According to r²SCAN ΔSCF, the Al-Zn pair (Al$_{Ga}$–Zn$_{Ga}$) in IGZO in P2/m (Ga and Zn ordered in rows, charge -1, atom: Al with 5 O at 1.78 to 1.95 Å, part of the defect) (remark: such values missed their lab check, which had only other elements) has an Al 2p binding energy minus that of aluminum substituting for gallium in charge state 0 of -0.57 eV, an initial-state component of the Al 2p XPS chemical shift, referenced to aluminum substituting for gallium in the 0 charge state of -0.57 eV and a final-state relaxation contribution to the Al 2p BE shift (reference: Al on the Ga sublattice at charge 0) of 0.00 eV.
According to r²SCAN+rVV10, 3-atom Sn cluster on the TiN(111) surface terminated with a monolayer of NH substituting for the next N layer (unreacted with the surface) (remark: this method missed its lab check; an idealized termination) has an energy of the heaped or upright form less the flat-lying form of 0.17 eV.
At the DFT-PBEsol level, the band of the symmetric N-H stretch of weakly hydrogen-bonded NH2 bonded to Si (one mode per cell) at the reacting site after the step N-H* + SiMe3Cl → N-SiMe2Cl* + CH4 on (0001) surface of β-Si$_3$N$_4$ bearing 6.0 NH$_2$ and 6.0 NH per square nanometer (1.5 nm² cell) (remark: the product may have lower forms) shows an average bond length for the stretching mode of 1.025 Å.
At the DFT (r2SCAN) level, O-doped Σ11 (332)[1$\bar{1}$0] symmetric tilt grain boundary in bcc Mo (most stable interstitial site, one solute atom per 0.93 nm²) (remark: this method missed its lab check) shows a segregation energy relative to an interstitial site in bulk Mo (negative = favorable segregation) of -2.60 eV.
According to r²SCAN-D4//ωB97X-D3(BJ), dissociative electron ionisation of an isolated SiCl$_2$(CO) molecule into SiCl$_2$⁺, neutral CO and 2 outgoing electrons (remark: not checked against measurements) has a thermochemical onset at 0 K of 9.40 eV.
According to DFT (LDA), polar orthorhombic Hf$_{0.5}$Zr$_{0.5}$O$_2$ (space group Pca2_1) with 3.12% of the cations replaced by Ga and 3.12% by Ta (stress-free, one quasi-random Hf15Zr15GaTaO64 cell, single domain, axis 1 the long one and 3 along the polarization as counted from fluorite) (remark: not checked against measurements) has a piezoelectric stress coefficient e$_{33}$ of -1.69 C m⁻², a piezoelectric stress coefficient e$_{31}$ of -1.54 C m⁻², a piezoelectric stress coefficient e$_{32}$ of -1.63 C m⁻², a piezoelectric stress coefficient e$_{15}$ of -0.22 C m⁻² and a piezoelectric stress coefficient e$_{24}$ of 0.76 C m⁻².
At the harmonic transition-state theory on rev-vdW-DF2 level, the dissociation of adsorbed CH$_3$CH$_2$I into adsorbed C$_2$H$_5$ and I on Rh(111) (remark: this method missed its lab check on barriers) shows a log10 k$_f$(200 °C) in s⁻¹ of 9.6, a log10 k$_f$(300 °C) in s⁻¹ of 10.2, a log10 k$_f$(400 °C) in s⁻¹ of 10.7, a log10 of the reverse rate coefficient in s⁻¹ per surface site at 300 °C, for unit coverages of the reacting species of -0.7 and a log10 of the fraction of gas-phase collisions with the surface that lead to reaction at 300 °C of 0.0.
According to hybrid DFT (HSE06), an interstitial F atom (F$_{i}$) in indium arsenide (remark: a lower state may be missing; a charge may not be stable; a further charge may be stable; this method missed its lab check) has a highest stable defect charge state of 1 e and a lowest value of q among the stable charge states of -1 e.
According to r²SCAN+rVV10//rev-vdW-DF2, the reaction CH2C(C)CC(CH)CH2* + O* → CH2C(C)CC(CH)CH* + OH* on Ru(10-15) (remark: the same calculation in rev-vdW-DF2 missed its lab check) has an E$_{act}$ vs. separately adsorbed reactants of 1.89 eV.
At the r²SCAN+rVV10 level, the etch step *HfF + HF(g) → *HfF-F + H (on 1 O) (HF splitting its H-F bond; once the site has reacted with 1 HF) on bare monoclinic HfO2(001) (1.06 nm² cell) (remark: not checked against measurements; no saddle was found; the barrier from the intact adsorbed state is unknown; the surface is metastable, as it has a lower form) shows an E$_{TS}$ − E$_{IS}$ of 0.00 eV.
At the B2GP-PLYP-D3(BJ)//ωB97X-D3(BJ) level, gaseous TiCp2Cl (name: chlorobis(cyclopentadienyl)titanium) (remark: not checked against measurements) shows a vertical IE of 6.40 eV, an IP_ad of 6.41 eV, an electron affinity (vertical) of 0.32 eV, an electron affinity E(optimized neutral) − E(optimized anion) of 0.60 eV and a VDE of the anion of 0.76 eV.
According to B2GP-PLYP-D3(BJ)//ωB97X-D3(BJ), the gas-phase dissociative ionization e⁻ + SbH2(NH2) → SbH2⁺ + NH2 + 2 e⁻ (remark: not checked against measurements) has a thermochemical onset at 0 K of 11.12 eV.
According to DFT (r2SCAN), substitutional Ag on the Ti site (Ag$_{Ti}$) in titanium trialuminide in I4/mmm has a q$_{Bader}$(Ag) of -1.08 e, an Ag site moment, m(Ag) of 0.0 Bohr magnetons, an Ω$_{rel}$ of 2.8 Å3 and a shortest Ag-Al interatomic distance of 2.71 Å.
At the DFT (r2SCAN) level, the antiphase boundary on (3 1 0) with displacement vector 1/2[1 -1 1] in CsCl-type IrAl shows a V$_{xs}$/A of 0.27 Å, a minimum Al-Al distance of 2.77 Å, a d$_{min}$(Al-Ir) of 2.47 Å and a minimum Ir-Ir distance of 2.78 Å.
According to RPBE on r²SCAN+rVV10 geometries, the short-circuited Mo(110)/Pca2_1-Hf$_{0.5}$Zr$_{0.5}$O$_2$(001)/Mo(110) heterostructure (8 cation planes thick, ordered alloy, bcc Mo strained to fit the film, abrupt single-domain model, polarization counted from cubic fluorite, with La in place of all the outermost cations and 1/2 O removed for each outermost cation at its top interface, at the top electrode) (remark: the same calculation in r2SCAN+rVV10 missed its lab check; includes any change in the interface's bonding) has a Δφ$_{Bn}$ on switching P from pointing toward the electrode to pointing away from it of 0.70 eV.
At the HSE06 ΔSCF on r²SCAN+rVV10 geometries level, a C atom (in C8H11O2Si; bonded to 2 C and Si) of the adsorbed product of the step O-H* + SiPh(OMe)3 → O-SiPh(OMe)2* + MeOH on a-SiO$_2$ (4.1 OH/nm²) (coverage 0.69 per nm²) (remark: not checked against measurements; one small patch, and a learned potential made the glass; the surface is metastable, as it has a lower form; the product may have lower forms) shows a core-level C 1s binding-energy shift (relative to C bonded to 2 C and Si in gaseous SiPh(OMe)3) of -0.05 eV.
According to PBEsol on r²SCAN+rVV10 geometries, the 8-formula-unit SrTiO$_3$ perovskite supercell with 3 Ba substituted for Sr (one quasi-random cell, stress-free, space group Cm, pseudocubic axes a ≤ b ≤ c) (remark: not checked against measurements) has an average Born effective charge of Ba along the a axis of 2.75 e, a mean Ba BEC along b of 2.78 e, a mean Born effective charge Z*$_{cc}$ of Ba of 2.78 e, an average Born effective charge of Sr along the a axis of 2.58 e, a mean Sr BEC along b of 2.57 e and a mean Born effective charge Z*$_{cc}$ of Sr of 2.57 e.
At the r²SCAN+rVV10 level, a substrate-free ZrO$_2$ film 6 cation layers thick, cut parallel to the (010) plane of the monoclinic P21/c crystal (with 2 NH3 taken up on each face per 27 Å² cell) (remark: not checked against measurements) shows an interlayer relaxation between cation layers 1 and 2 relative to the bulk (numbered from the surface, averaged over both faces) of 0.0 %, an interlayer relaxation between cation layers 2 and 3 relative to the bulk (numbered from the surface, averaged over both faces) of 0.3 % and an interlayer relaxation between cation layers 3 and 4 relative to the bulk (numbered from the surface, averaged over both faces) of -0.1 %.
According to hybrid DFT (HSE06), N_O in amorphous In-Ga oxide (In:Ga = 1:1) (at an O site originally bonded to Ga at 1.90 Å, Ga at 1.92 Å, In at 2.24 Å) (remark: a learned potential made the glass; not checked against measurements, and a related check on crystals missed; one site in one model; may include the glass's own relaxation; includes a lasting rearrangement of the glass) has a (+1/-1) thermodynamic transition level above the valence band edge of 1.92 eV.
According to rev-vdW-DF2, N2 adsorbed on bare C54-TiSi2(001) (coverage 0.64 per nm², intact) (remark: not checked against measurements; may include a relaxation of the slab itself; the thin slab distorts; the surface is metastable, as it has a lower form; a bond of the surface opens) has an electronic adsorption energy ΔE$_{ads}$, exothermic negative of -0.98 eV.
According to ωB97X-D3(BJ), gaseous Rh(CH2CHCH2)(C2H5)I(CO)2 has a dipole moment μ of 5.47 D.
According to rev-vdW-DF2//r²SCAN+rVV10, the reaction O-H* + SiH3Me → O-SiH2Me* + H2 (SiH3Me = methylsilane) on NH$_2$/OH/NH-terminated amorphous Si$_2$N$_2$O (1.7, 3.4 and 3.4 groups/nm², respectively) (1.18 nm² cell) (remark: not checked against measurements; its edge-sharing tetrahedra may be unusually reactive; one patch of a glass that a learned potential made; the slab has a lower form) has an overall reaction energy, separated reactants to separated products of -1.08 eV.
At the LAK on r²SCAN geometries level, an O atom (bonded to 1 In and 2 Ga; 2.03 Å from the defect) at an O vacancy (charge +2; the missing O was bonded to 1 In and 2 Ga; nearest metals Ga at 1.7 Å, Ga at 2.1 Å, In at 2.8 Å, Zn at 3.0 Å and Ga at 3.4 Å) in amorphous In-Ga-Zn oxide (In:Ga:Zn = 1:4:1) (remark: such values missed their lab check; a learned potential made the glass) shows an electric quadrupole coupling constant C_Q of the O-17 nucleus of 4.37 MHz.
According to DFT (r2SCAN), substitutional Sn on the Si site (Sn$_{Si}$) in beta-silicon carbide (neutral) has a Sn off-site displacement Δr of 0.00 Å.
At the ωB97M-V/SMD//B3LYP-D4 level, H$_3$O⁺-mediated Si–O bond hydrolysis in Si(OH)$_2$F–OSiH$_3$ (SiO$_2$ cluster model) in aqueous solution (6 further explicit waters, etchant at 1 mol/L, associative path) (remark: this method missed its lab check; probably too high, as the hydronium must stay beside the bond) shows a ΔG‡ at 25 °C (maximum rise in G from the reactants or any prior minimum) of 64.2 kJ mol⁻¹, a decadic logarithm of the Eyring–Polanyi rate per bond in s⁻¹ at 25 °C with etchant at 1 mol dm⁻³ of 1.6 and a log10 of the dilute-limit bimolecular TST rate constant per bond in M⁻¹ s⁻¹ at 25 °C of 1.6.
At the HSE06-D3(BJ)//r²SCAN+rVV10 level, a full inhibitor layer of ethanol (bound by EtOH + OH* → C2H5O* + H2O) on amorphous WO3 with 4.1 OH per nm² (a model of tungsten's native oxide) (1.46 nm² cell, 3.4 molecules per nm²) (remark: r2SCAN+rVV10 missed its lab check on layers' densities and losses; another form might fill its gaps; one patch of a glass that a learned potential made; this layer may not form) shows a mean reaction energy per molecule of -0.24 eV and a reaction energy of putting back the most weakly held molecule of 0.01 eV.
At the harmonic transition-state theory on r²SCAN+rVV10//rev-vdW-DF2 level, the reaction cyclo[CH2CH2CHCHCH]* → CpH* + H* on Sc/Si-terminated ScSi(010) (axes c < a < b) (remark: the same calculation in rev-vdW-DF2 missed its lab check on barriers; the barrier may be too low, as DFT didn't follow the whole path) shows a log10 k$_f$(200 °C) in s⁻¹ of 4.3, a log10 k$_f$(300 °C) in s⁻¹ of 5.7, a log10 k$_f$(400 °C) in s⁻¹ of 6.7 and a log10 of the reverse rate coefficient in s⁻¹ per surface site at 300 °C, for unit coverages of the reacting species of 5.8.
According to PBE0-D3(BJ), gaseous ZnI2 has a d(Zn-I), centre to ligand of 2.396 Å, an intrinsic atomic orbital partial charge on the central zinc of 1.16 e and a central-atom Zn charge from Bader charge analysis of 0.79 e.
At the transition-state theory on ωB97M-V//PBE0-D3(BJ) level, the gas-phase reaction SnH3(NHMe) → SnH4 + HN=CH2 (remark: not checked against measurements) shows a lg(k∞/s⁻¹) at T = 200 °C of -17.5, a lg(k∞/s⁻¹) at T = 300 °C of -12.2 and a lg(k∞/s⁻¹) at T = 400 °C of -8.5.
At the optB88-vdW//rev-vdW-DF2 level, the reaction C2H5* → C2H4* + H* on Ni/Si-terminated NiSi(111) (remark: the same calculation in rev-vdW-DF2 missed its lab check) shows a forward activation barrier from the adsorbed reactant of 1.62 eV.
At the transition-state theory on r²SCAN+rVV10 level, the reaction Ru(C6H6)(chd) → Ru(C6H6)* + chd (with further changes of bonds; Ru(C6H6)(chd) = (benzene)(1,3-cyclohexadiene)ruthenium) on a-Al$_2$O$_3$ (7.2 OH/nm²) (1.11 nm² cell, gas at 10 Pa) (remark: this method missed its lab check on sticking probabilities; a lower path may exist; crowded by its periodic images; includes a surface proton's move; one patch of a glass that a learned potential made; other bonds change too; the slab has a lower form; with estimated vibrations) shows a log10 of the first-order pre-exponential factor for reaction of the adsorbed species in s⁻¹ at 250 °C of 11.2 and a log10 of the surface reaction rate constant relative to the adsorbed state, k in s⁻¹, T = 250 °C of -8.5.
At the LAK on r²SCAN geometries level, Si (Fd-3m) with Bi on 0.463% of the Si sites (2.3×10²⁰ cm⁻³) (periodic array of neutral dopants, at the undoped r2SCAN lattice, no spin-orbit coupling) (remark: not checked against measurements) shows a band velocity at the Fermi surface normalized to the undoped band's (corrected for the dopant array's band folding) of 0.93, a spectral weight of the unfolded band at the Fermi surface of 95 %, a proportion of the band's wavefunction weight on Bi sites at E = E$_F$ of 3.5 % and a contribution of the replaced host atom to the band at the Fermi surface before doping of 0.5 %.